{"compound": "Al4N3As", "space_group": "Pmm2, #25", "method": "r2SCAN meta-GGA", "density of states within about 0.2 eV of the Fermi energy [states/eV per atom]": 0.097}
{"compound": "Ca2NiPd", "space_group": "Fm-3m, #225", "system": "in the Ca2PtPd lattice", "method": "TPSS", "density of states within about 0.2 eV of the Fermi energy [states/eV per atom]": 0.445}
{"compound": "PdBr4", "space_group": "I41md, #109", "method": "r2SCAN meta-GGA", "density of states within about 0.2 eV of the Fermi energy [states/eV per atom]": 0.986}
{"compound": "Co2AlSi2", "space_group": "P-3m1", "system": "+2% biaxial strain in the (0001) plane", "method": "DFT (PBEsol)", "density of states within about 0.2 eV of the Fermi energy [states/eV per atom]": 0.325, "elastic strain energy [meV/atom]": 10.88, "mean in-plane stress σ∥ (positive = tensile) [GPa]": 6.939}
{"compound": "AgAl4", "space_group": "R-3m, #166", "system": "under uniaxial strain of -1% in the [11-20] direction", "method": "r2SCAN meta-GGA", "density of states within about 0.2 eV of the Fermi energy [states/eV per atom]": 0.295, "elastic strain energy [meV/atom]": 0.484, "axial stress under uniaxial loading (tensile positive) [GPa]": -0.878}
{"compound": "In2AlNSb2", "space_group": "P3m1", "system": "at 4 GPa", "method": "DFT-LDA", "density of states within about 0.2 eV of the Fermi energy [states/eV per atom]": 0.229}
{"compound": "Ca2Mn2Ge2C", "space_group": "C2/m", "method": "HSE12s", "density of states within about 0.2 eV of the Fermi energy [states/eV per atom]": 0.169, "electron spin polarization in an energy window around EF [%]": 91.13, "maximum local spin moment [μ_B]": 3.957}
{"compound": "Pb5C4Ge", "space_group": "I-4m2, #119", "system": "+1% biaxial strain parallel to (001), zero out-of-plane strain", "method": "DFT (PBEsol)", "density of states within about 0.2 eV of the Fermi energy [states/eV per atom]": 0.143, "elastic strain energy [meV/atom]": 2.103, "mean in-plane stress σ∥ (positive = tensile) [GPa]": 1.598}
{"compound": "BaAg3Si", "space_group": "R3m, #160", "method": "HSE12s", "density of states within about 0.2 eV of the Fermi energy [states/eV per atom]": 0.332}
{"compound": "CuSc2O", "space_group": "R3m, #160", "method": "r2SCAN+rVV10", "density of states within about 0.2 eV of the Fermi energy [states/eV per atom]": 0.667, "avg. Fermi velocity vF [10⁵ m/s]": 2.354}
{"compound": "MgV4GaC2", "space_group": "P-6m2, #187", "method": "DFT-LDA", "density of states within about 0.2 eV of the Fermi energy [states/eV per atom]": 0.531}
{"compound": "SrPtSb", "space_group": "P-6m2, #187", "method": "DFT (PBEsol)", "density of states within about 0.2 eV of the Fermi energy [states/eV per atom]": 0.484, "avg. Fermi velocity vF [10⁵ m/s]": 6.175, "polarization-averaged intraband plasma energy [eV]": 4.698, "bare in-plane plasma frequency ωp,ab [eV]": 5.298, "ħω_p,c [eV]": 3.175, "directionally averaged resistivity–mean free path product [10⁻¹⁶ Ω m²]": 16.02}
{"compound": "TaSb2", "space_group": "P4/nmm, #129", "system": "in the HfSb2 lattice", "method": "HSE06 hybrid DFT", "density of states within about 0.2 eV of the Fermi energy [states/eV per atom]": 0.489}
{"compound": "ZrSe3", "space_group": "P21/m", "system": "-1.5% biaxial strain in the (001) plane", "method": "DFT-LDA", "density of states within about 0.2 eV of the Fermi energy [states/eV per atom]": 0.087}
{"compound": "TiO", "space_group": "P-62m", "system": "-2.4% biaxial strain in the (10-10) plane, other dimensions held", "method": "HSE06 hybrid DFT", "density of states within about 0.2 eV of the Fermi energy [states/eV per atom]": 0.058, "elastic strain energy [meV/atom]": 22.79, "mean in-plane stress σ∥ (positive = tensile) [GPa]": -15.92}
{"compound": "PtCu2Al", "space_group": "F-43m, #216", "method": "vdW-DF-C09", "density of states within about 0.2 eV of the Fermi energy [states/eV per atom]": 0.311, "avg. Fermi velocity vF [10⁵ m/s]": 10.35}
{"compound": "FeNi3Al4", "space_group": "P4/mmm, #123", "method": "r2SCAN+SOC", "density of states within about 0.2 eV of the Fermi energy [states/eV per atom]": 0.562}
{"compound": "BaPdAlIn", "space_group": "R3m", "method": "r2SCAN meta-GGA", "density of states within about 0.2 eV of the Fermi energy [states/eV per atom]": 0.720, "avg. Fermi velocity vF [10⁵ m/s]": 4.060}
{"compound": "Mo3Ag", "space_group": "Pm-3n, #223", "method": "DFT-LDA", "density of states within about 0.2 eV of the Fermi energy [states/eV per atom]": 0.724}
{"compound": "Sn3InO", "space_group": "Pm-3m, #221", "system": "+2% biaxial strain parallel to (001), zero out-of-plane strain", "method": "HSE06 hybrid DFT", "density of states within about 0.2 eV of the Fermi energy [states/eV per atom]": 0.361, "elastic strain energy [meV/atom]": 7.540, "mean in-plane stress σ∥ (positive = tensile) [GPa]": 2.571}
{"compound": "BaSrCo2Ga2Sn4", "space_group": "Amm2, #38", "method": "r2SCAN meta-GGA", "density of states within about 0.2 eV of the Fermi energy [states/eV per atom]": 0.622}
{"compound": "CdRhNiHg", "space_group": "F-43m, #216", "method": "rMS-RPBEl", "density of states within about 0.2 eV of the Fermi energy [states/eV per atom]": 0.374, "avg. Fermi velocity vF [10⁵ m/s]": 5.077}
{"compound": "HfTiNbCu", "space_group": "P4mm", "method": "HSE06 hybrid DFT", "density of states within about 0.2 eV of the Fermi energy [states/eV per atom]": 0.859, "avg. Fermi velocity vF [10⁵ m/s]": 4.137}
{"compound": "Ca2Cu3", "space_group": "P-3m1", "method": "HSE06 hybrid DFT", "density of states within about 0.2 eV of the Fermi energy [states/eV per atom]": 0.423}